Computed values

* amorphous InGaZnO4 (cooled at 270 K/ps), O atom (bonded to 1 In and 3 Zn; 3.31 Å from the defect) at an O vacancy (charge 0; the missing O was bonded to 2 In and 1 Ga; nearest metals Ga at 1.7 Å, In at 2.0 Å, In at 2.5 Å, Zn at 2.9 Å and In at 3.0 Å): r²SCAN (remark: such values missed their lab check; a learned potential made the glass) ¹⁷O C_Q 1.92 MHz, asymmetry parameter η of the electric field gradient tensor 0.88
* non-crystalline In–Ga–Zn oxide with [In]:[Ga]:[Zn] = 1:2:1, O atom (bonded to 1 In and 2 Ga; 3.08 Å from the defect) at interstitial H (charge -1; as H on metal; nearest metals Zn at 1.7 Å, Ga at 1.9 Å, Ga at 2.5 Å, Ga at 2.8 Å and Zn at 3.1 Å): LAK on r2SCAN geometries (remark: such values missed their lab check; a learned potential made the glass; usually not the lowest form at this charge; includes a lasting rearrangement of the glass) ¹⁷O C_Q 5.32 MHz
* non-crystalline In–Ga–Zn oxide with [In]:[Ga]:[Zn] = 10:1:1, O atom (bonded to 3 In and 1 Zn at 2.13 to 2.25 Å), pristine structure from quench run 1: r2SCAN with semicore states (remark: such values missed their lab check; a learned potential made the glass) ¹⁷O C_Q 1.99 MHz
* amorphous In-Zn-O with In:Zn = 1:1, O atom (bonded to 4 In and 1 Zn; to 3 In and 1 Zn without the defect; 3.89 Å from the defect) at an O vacancy holding one H (charge -1; as H on metal; the missing O was bonded to 2 In and 1 Zn; nearest metals In at 1.6 Å, In at 1.8 Å, Zn at 2.3 Å, In at 3.2 Å and In at 3.3 Å): r²SCAN (remark: such values missed their lab check; a learned potential made the glass; the structure isn't a minimum in HSE06; it may ionize in a larger cell; metals trap two of the electrons, and in HSE06 such forms are almost never as stable as charge +1; the sign means little, as η is near 1) ¹⁷O C_Q -1.41 MHz, asymmetry parameter η of the electric field gradient tensor 0.94
* amorphous In-Zn-O with In:Zn = 1:5, O atom (bonded to 4 Zn; 3.06 Å from the defect) at interstitial H (charge -1; as a hydroxyl; nearest metals Zn at 2.4 Å, Zn at 2.5 Å, Zn at 2.5 Å, Zn at 2.6 Å and Zn at 2.7 Å): r²SCAN (remark: such values missed their lab check; a learned potential made the glass; metals trap two of the electrons, and in HSE06 such forms are almost never as stable as charge +1; includes a lasting rearrangement of the glass) ¹⁷O C_Q 1.01 MHz, asymmetry parameter η of the electric field gradient tensor 0.82
* amorphous In-Ga-Zn oxide (In:Ga:Zn = 1:3:2), O atom (bonded to 1 Ga and 2 Zn; 2.77 Å from the defect) at an O vacancy holding two H (charge 0; as two H on metals; the missing O was bonded to 2 Ga and 1 Zn; nearest metals Ga at 1.9 Å, Ga at 2.0 Å, Zn at 2.2 Å, Ga at 3.1 Å and Ga at 3.2 Å): r²SCAN (remark: such values missed their lab check; a learned potential made the glass) ¹⁷O C_Q 5.24 MHz, asymmetry parameter η of the electric field gradient tensor 0.16
* non-crystalline In–Ga–Zn oxide with [In]:[Ga]:[Zn] = 1:1:2, O atom (bonded to 2 In and 2 Zn; 3.19 Å from the defect) at an O vacancy holding one H (charge +1; as H on metal; the missing O was bonded to 1 In, 1 Ga and 2 Zn; nearest metals In at 2.0 Å, Zn at 2.3 Å, Zn at 2.4 Å, Ga at 2.7 Å and Zn at 3.5 Å): LAK on r2SCAN geometries (remark: such values missed their lab check; a learned potential made the glass; includes a lasting rearrangement of the glass) ¹⁷O C_Q -2.79 MHz
* amorphous In-Ga oxide (In:Ga = 1:5), O atom (bonded to 3 Ga; 3.41 Å from the defect) at interstitial H (charge -1; as H on metal; nearest metals Ga at 1.5 Å, Ga at 2.8 Å, Ga at 3.1 Å, Ga at 3.3 Å and In at 3.4 Å): r²SCAN (remark: such values missed their lab check; a learned potential made the glass; usually not the lowest form at this charge) ¹⁷O C_Q 3.67 MHz, asymmetry parameter η of the electric field gradient tensor 0.64
* amorphous In-Ga-Zn oxide (In:Ga:Zn = 3:1:2), O atom (bonded to 3 In and 1 Ga at 1.88 to 2.28 Å), defect-free, quenched sample 4: LAK on r2SCAN geometries (remark: such values missed their lab check; a learned potential made the glass) ¹⁷O C_Q 3.43 MHz
* amorphous In-Zn oxide (In:Zn = 5:1), O atom (bonded to 3 In and 1 Zn; 3.66 Å from the defect) at interstitial H (charge +1; as a hydroxyl; nearest metals In at 2.5 Å, In at 2.6 Å, In at 2.7 Å, In at 2.9 Å and In at 3.0 Å): HSE06 on r2SCAN geometries (remark: such values missed their lab check; a learned potential made the glass) ¹⁷O C_Q 3.45 MHz
* amorphous In-Ga oxide (In:Ga = 3:1), O atom (bonded to 3 In; 2.73 Å from the defect) at an O vacancy holding two H (charge +2; as one H on metal and a hydroxyl; the missing O was bonded to 3 In; nearest metals In at 1.8 Å, In at 2.2 Å, In at 2.3 Å, In at 3.7 Å and In at 3.7 Å): LAK on r2SCAN geometries (remark: such values missed their lab check; a learned potential made the glass) ¹⁷O C_Q 5.66 MHz
* non-crystalline In–Ga–Zn oxide with [In]:[Ga]:[Zn] = 1:4:1, O atom (bonded to 3 Ga at 1.88 to 1.99 Å), pristine structure from quench run 1: r2SCAN with semicore states (remark: such values missed their lab check; a learned potential made the glass) ¹⁷O C_Q 4.13 MHz
* amorphous In-Zn-O with In:Zn = 1:2, O atom (bonded to 2 In and 2 Zn at 1.95 to 2.23 Å), pristine structure from quench run 2: r2SCAN with semicore states (remark: such values missed their lab check; a learned potential made the glass) ¹⁷O C_Q 2.67 MHz
* non-crystalline In–Ga–Zn oxide with [In]:[Ga]:[Zn] = 4:2:3, O atom (bonded to 1 In and 2 Ga at 1.84 to 2.12 Å), pristine structure from quench run 5: r²SCAN (remark: such values missed their lab check; a learned potential made the glass) ¹⁷O C_Q 5.34 MHz, asymmetry parameter η of the electric field gradient tensor 0.15